[HSE06 hybrid DFT] Zn2Ba2AsSbF2 (P4mm), neutral missing Sb atom, 32-atom cell, from the pure elements (remark: doubtful: it includes the strain energy of another functional's geometry): energy of formation = 2.4 eV
[HSE06 hybrid DFT] AlZnCuCa (R3m), neutral Ca on the Al site, 32-atom cell, from the pure elements (remark: doubtful: it includes the strain energy of another functional's geometry): energy of formation = 2.1 eV
[r2SCAN-L] AlIn3P2Sb2 (Amm2), neutral P on the Sb site (next to 4 In), 32-atom cell, from the pure elements (remark: doubtful: it includes the strain energy of another functional's geometry): energy of formation = -0.7 eV
[vdW-DF-C09] SrAg2GaSn (I4mm), neutral Ga-on-Ag antisite, 25-atom cell, from the pure elements (remark: doubtful: it includes the strain energy of another functional's geometry): energy of formation = -0.4 eV